DFT results

Formula & System & Theory & Remark & Result \\
\hline
(101)-oriented α-cristobalite SiO$_{2}$ with 4.9 single surface silanol groups per square nanometer & etch step (*O)3Si(SH) + H2O(g) → (*O)2Si(OH)(SH) + *OH (H2O breaking the Si-O back bond), 1.63 nm² surface cell & transition-state theory on HSE06-D3(BJ)//r2SCAN+rVV10 & r2SCAN+rVV10 missed its lab check on barriers & log10 of the rate constant of crossing the barrier in s⁻¹ (from the adsorbed state, 25 °C) -20.9; log10 of the rate constant of crossing the barrier in s⁻¹ (from the adsorbed state, 250 °C) -6.7; log10 of the rate constant of crossing the barrier in s⁻¹ (from the adsorbed state, 600 °C) 0.8 \\
O$_{2}$ interstitial in melt-quenched amorphous InGaZnO$_{4}$ (quench rate: 270 K/ps) & void-adjacent site average & HISS & a learned potential made the glass; not checked against measurements; it may sooner change its charge at most sites; a lower hop is often missed; one hop doesn't show how mobile it is & lowest single-hop barrier (charge 0, O2 moves to another place) 1.64 eV \\
hydroxylated α-Al$_{2}$O$_{3}$(0001) surface with 15.3 bridging OH groups per nm² & surface O atom (bonded to H and 2 Al, and to Al of the adsorbate; 0.1 Å above the adsorbate-free surface's top heavy atom; one of 2 alike) beside the adsorbed product of the step O-H* + AlBr3 → O-AlBr2* + HBr, surface coverage 0.73 nm⁻² & PBEsol ΔSCF on r2SCAN+rVV10 geometries & its lab check passed, but had no case like this; the product may have lower forms & core-level O 1s binding energy (from the vacuum level of the adsorbate-free surface, calibrated to one measured line) 536.53 eV; core-level O 1s binding-energy shift (relative to the substrate's own line) 2.19 eV \\
reaction Ru(cyclo[CCHCHCHCHCH])(chd)* → Ru(chd)* + cyclo[CCHCHCHCHCH]* on Al/Ru-terminated RuAl(110) & chd: 1,3-cyclohexadiene & optB88-vdW//rev-vdW-DF2 & the same calculation in rev-vdW-DF2 missed its lab check; an adsorbate's ring lies on the surface, and has nearly left its metal & activation barrier from the adsorbed reactant 1.29 eV \\
B3-type GaN with Fe at 8.33% cation-site occupancy & zero external stress, random alloy modelled by one Ga$_{44}$Fe$_{4}$N$_{48}$ SQS & PBEsol & not checked against measurements; an electronic state is unsure & energy relative to the wurtzite phase 12.5 meV per formula unit \\
the gas-phase protolysis CrO2Cl2 + H2O2 → CrO2(OOH)Cl + HCl & - & PW6B95-D3(BJ)//ωB97X-D3(BJ) & the same calculation in ωB97M-V missed its lab check on transition metals' reaction enthalpies & reaction enthalpy at 298 K 7.9 kJ/mol \\
amorphous indium zinc oxide with an atomic In:Zn ratio of 1:1 & In atom (bonded to 6 O; 3.99 Å from the defect) at an O vacancy (charge 0; the missing O was bonded to 1 In and 2 Zn; nearest metals Zn at 1.4 Å, Zn at 1.7 Å, In at 1.9 Å, Zn at 3.4 Å and Zn at 3.5 Å) & LAK on r2SCAN geometries & such values missed their lab check, which had only other elements; a learned potential made the glass; the sign means little, as η is near 1 & quadrupole coupling C_Q of ¹¹⁵In 159 MHz \\
bare Rh(111) & F atom (bonded to C; F-C 1.35 Å; one of 4 alike) of intact adsorbed hexafluorobutadiene, coverage 1.01 per nm² & RPBE ΔSCF on r2SCAN+rVV10 geometries & not checked against measurements & core-level F 1s binding-energy shift (relative to F bonded to C in gaseous C4F6, F-C 1.31 Å, after adding the adsorbate-free surface's work function) -4.19 eV \\
4H-SiC & defect pair of an interstitial F atom and a substitutional P impurity at the Si site ($\mathrm{F_{i}}$–$\mathrm{P_{Si}}$), 4H polytype, charge +1, spin 1/2, on the quasi-cubic site of Si, about C1 symmetry, nucleus: P with 4 C at 1.77 to 1.84 Å, part of the defect, 1.77 Å from the atom with the most spin & r2SCAN on HSE06 geometries & this charge is never the stable one; the isotropic part lacks core polarization & isotropic ³¹P hyperfine coupling a -17.3 MHz; axial ³¹P hyperfine coupling b (A∥ = a + 2b) -3.59 MHz \\
aqueous-phase scission of the aluminum–oxygen bond in Al(OH)$_{2}$(H$_{2}$O)-OAl(OH)$_{2}$(H$_{2}$O) (a molecular model for Al$_{2}$O$_{3}$) by H$_{2}$O$_{2}$ (whose oxygen–oxygen bond stays intact) & 1 M etchant, 3 more waters treated explicitly, bond from the metal to the incoming group forms first & ωB97M-V/SMD//B3LYP-D4 & this method missed its lab check; includes the metal's uptake of water; the metal may hold too few waters; forms with a further bridge, which can be much lower, were left out & electronic energy of the reactant complex relative to the separated reactants -93.0 kJ/mol; electronic energy of the second intermediate relative to the separated reactants (with the bond whole and a new group other than water on the metal) -88.5 kJ/mol; electronic energy of the third transition state relative to the separated reactants (Al-O breaks and H transfer) -46.2 kJ/mol \\
P42/nmc tetragonal Hf$_{0.5}$Zr$_{0.5}$O$_{2}$, Ba on 3.12% of cation sites, compensating O vacancies on 1.56% of O sites & epitaxially strained to the (111) plane of the polar phase at +2% biaxial strain, in its own lowest-energy orientation, single Zr$_{16}$Hf$_{15}$BaO$_{63}$ SQS & r2SCAN+rVV10 & this method missed its lab check; the tetragonal cell is distorted, and is tetragonal only on average & energy relative to the polar Pca21 film 37.5 meV per formula unit \\
a Si dangling bond (backed by one Ge, one O and one Si) near the interface of SiO2 on Si0.5Ge0.5(001) strained to Si & 0.7 Å into the Si0.5Ge0.5 from interface 2, total charge 0, reaction: Si-H + H′2 → Si-H′ + HH′ & RPBE & one path at one site in one model; the products have a lower arrangement; the same calculation in HSE06 missed its lab check & reverse barrier 1.39 eV \\
•C≡Si3 center with H added close to the SiO$_{2}$/4H-SiC{0001} interface of model 4 & depth 0.9 Å in the 4H-SiC, SiO$_{2}$ on C-face (000$\bar{1}$), interface 2 & r²SCAN & one site in one model; a lower structure may be missing; the same calculation in HSE06 missed its lab check & binding energy (positive if bound) relative to a free H atom (charge 0 before and after) 4.41 eV; binding energy (positive if bound) relative to a free H atom (Fermi level at the VBM of 4H-SiC) 4.41 eV; binding energy (positive if bound) relative to a free H atom (Fermi level at mid-gap of 4H-SiC) 4.26 eV; binding energy (positive if bound) relative to a free H atom (Fermi level at the CBM of 4H-SiC) 2.96 eV \\
Br2 adsorbed on bare monoclinic ZrO2(-111) & coverage 0.75 per nm², intact & RPBE-D3//r2SCAN+rVV10 & not checked against measurements; at best metastable, as a reacted form is lower in r2SCAN+rVV10 & adsorption energy (negative if bound) -0.67 eV \\
amorphous indium zinc oxide with an atomic In:Zn ratio of 5:1 & O atom (bonded to 3 In and 1 Zn; 2.91 Å from the defect) at interstitial H (charge -1; as H on metal; nearest metals In at 1.8 Å, In at 2.1 Å, In at 2.8 Å, In at 3.1 Å and In at 3.2 Å) & HSE06 on r2SCAN geometries & such values missed their lab check; a learned potential made the glass; usually not the lowest form at this charge & quadrupole coupling C_Q of ¹⁷O 3.05 MHz \\
baddeleyite-type HfO$_{2}$ & defect pair of a substitutional Lu impurity at the Hf site and a substitutional In impurity at the Hf site (LuHf–InHf), spin-polarized, total moment 0 μB at charge state 0 and 1 μB at charge state -1 & HISS & one charge is never the lowest (negative U); the carrier changes its orbital on the way; one vibration describes it poorly; from an extrapolated curve; such barriers missed their lab check, and real ones can be far lower & classical capture barrier from the configuration-coordinate curves (electron capture at charge 0) 0.01 eV; Marcus capture barrier (electron capture at charge 0) 0.01 eV \\